r²SCAN+U predicts that YFeSbO₆ (No. 149) has a magnitude of e²qQ/h at the Sb site of 100 MHz, a highest-frequency Sb NQR line of 30.0 MHz, a principal component of the electric field gradient at the oxygen site of -9.19 ×10²¹ V/m², a (V_xx − V_yy)/V_zz at the O site of 0.62, a magnitude of e²qQ/h at the O site of 5.69 MHz and a highest-frequency O NQR line of 1.60 MHz.

r2SCAN gives KAu(IO3)4 (P1) a C24 of -0.1 GPa, a C25 of 3.1 GPa, a C26 of -1.7 GPa, a C34 of 2.5 GPa, a C35 of 1.5 GPa and a C36 of -3.1 GPa.

r2SCAN gives anti-ThCr2Si2-type Er₂BiO₂ a principal component of the electric field gradient at the bismuth site of -81.8 ×10²¹ V/m², a (V_xx − V_yy)/V_zz at the Bi site of 0.00, a magnitude of e²qQ/h at the Bi site of 835 MHz, a highest-frequency Bi NQR line of 139 MHz, a principal component of the electric field gradient at the oxygen site of 1.07 ×10²¹ V/m² and a (V_xx − V_yy)/V_zz at the O site of 0.00.

r²SCAN+U+rVV10 gives (NH₄)₂Mn(SO₄)F₃ (No. 14) a formation energy from the elements of -1.3 eV atom⁻¹.

HSE06 gives CaMo₂O₄ (No. 227) a calculated E_g (direct) of 3.00 eV.

r2SCAN predicts that Cu₈Ge₂Si (No. 71) has an unscreened Drude plasma energy of 6.01 eV, a smallest principal Drude plasma energy ħω_p of 5.44 eV, a ħω of the lowest plasmon of 16.59 eV, a plasmonic quality factor −ε_1/ε_2 at 633 nm of 0.56, a solar absorptivity of the opaque material of 33 % and a luminous transmittance of a 10 nm thick film of 37 %.

r²SCAN+rVV10 predicts that CdC₂O₂N₂H₆I₂ (No. 2) has a m_e* at 8° from a of 0.55 m₀, an effective mass of electrons at an angle of 16° to the crystallographic b axis of 2.1 m₀ and a m_e* at 8° from the ab-plane normal of 12 m₀.

r2SCAN predicts that Sc₂NbCo₅B₂ (No. 127) has a normalized volume derivative of the magnetic moment, (V/M)(dM/dV) of 2.27 and a bulk modulus (K) of 196 GPa.

r²SCAN+rVV10 predicts that Ba₅As₄ (No. 64) has a C44 of 15.8 GPa, a C55 of 22.1 GPa and a C66 of 10.3 GPa.

r2SCAN gives Ce₂NiCrS₅ (No. 36) a magnetic moment on the nickel atom of -0.91 μB and a magnetic moment on the chromium atom of 3.04 μB.

r2SCAN predicts that Y2Ir2ZnAl (Ibam) has an electron occupation of the 4d subshell per yttrium atom of 2.0, a DOS-weighted average of E − E_F over occupied Y 4d states of -2.46 eV, an electron occupation of the 5d subshell per iridium atom of 8.3, a DOS-weighted average of E − E_F over occupied Ir 5d states of -2.68 eV, an electron occupation of the 3d subshell per zinc atom of 9.9 and a DOS-weighted average of E − E_F over occupied Zn 3d states of -7.40 eV.

r2SCAN predicts that Ni₂RuPt (No. 119) has a N(E_F) including spin-orbit coupling of 1.17 per eV per atom and a cohesive energy including spin-orbit coupling of 5.06 eV atom⁻¹.

HSE06 gives Cs₃GaU₃S₈ (No. 166) a calculated bandgap of 1.3 eV.

r2SCAN gives BaSrBiO₄ (No. 107) a formation energy from the elements of -2.2 eV atom⁻¹.

r2SCAN predicts that Sc₂MgInC (No. 123) has a principal component of the electric field gradient at the carbon site of 2.52 ×10²¹ V/m² and a (V_xx − V_yy)/V_zz at the C site of 0.00.

r²SCAN+rVV10 gives RbMgAcCl₆ (No. 163) an energy above the convex hull of 110 meV/atom, a cohesive energy (E_coh) of 4.08 eV atom⁻¹, a theoretical density of 3.12 g/cm3 and an energy of formation including the spin-orbit interaction of -2.486 eV atom⁻¹.

r2SCAN predicts that MgCu₄Ga (No. 216) has a smallest copper–copper separation d_min of 2.42 angstrom, a nearest-neighbour bond length d(Cu–Ga) of 2.84 angstrom and a nearest-neighbour bond length d(Mg–Cu) of 2.84 angstrom.

r2SCAN predicts that the Mössbauer hyperfine parameters of 99Ru in Y₄Ru₂Zn (No. 166) has a chemical isomer shift of Ru relative to ruthenium metal of 0.19 mm/s, a Ru quadrupole coupling constant of 0.02 mm/s, a principal component of the electric field gradient at the ruthenium site of 0.22 ×10²¹ V/m² and a (V_xx − V_yy)/V_zz at the Ru site of 0.00.

r2SCAN predicts that CaMg₃Ni₈ (No. 160) (remark: metallic, and in good metals electrons carry most of the heat) has a Pugh's ratio B/G of 2.04, a v_l of 5.87 km/s, a transverse elastic wave velocity v_t of 3.20 km/s, a Debye velocity of 3.57 km/s, a Debye temp. of 447 K and a minimum lattice thermal conductivity of 1.2 W/(m K).

r2SCAN predicts that Ba₂In₂Ge (No. 12) has a principal component of the electric field gradient at the germanium site of -6.14 ×10²¹ V/m², a (V_xx − V_yy)/V_zz at the Ge site of 0.24, a magnitude of e²qQ/h at the Ge site of 29.1 MHz and a highest-frequency Ge NQR line of 4.83 MHz.

r2SCAN predicts that RaEuF₅ (No. 15) has an electron occupation of the 5d subshell per europium atom of 1.0, a centroid of the occupied Eu 5d PDOS (E_VBM = 0) of -3.15 eV, an electron occupation of the 4f subshell per europium atom of 6.1, a centroid of the occupied Eu 4f PDOS (E_VBM = 0) of -0.54 eV, an electron occupation of the 2p subshell per fluorine atom of 5.6 and a centroid of the occupied F 2p PDOS (E_VBM = 0) of -2.33 eV.

r²SCAN shifted to the HSE06 gap predicts that Bi₇Nb₃O₁₈ (No. 1) has a refractive index in the long-wavelength limit of 2.36, an electronic contribution to the dielectric constant of 5.59, a n(589 nm) of 2.46, a long-wavelength Δn of 0.073, a birefringence value (Δn) at λ = 589 nm of 0.080 and a reciprocal dispersive power of 19.

r2SCAN predicts that SrLa₂Ga₆ (No. 191) has a reflectivity at 450 nm of 45 %, a reflectivity at 550 nm of 40 %, a reflectivity at 633 nm of 42 % and a reflectivity at 650 nm of 43 %.

r²SCAN+rVV10 predicts that CO₂ (carbon dioxide) (No. 167) has a splitting of the top two valence bands of 0.00 eV.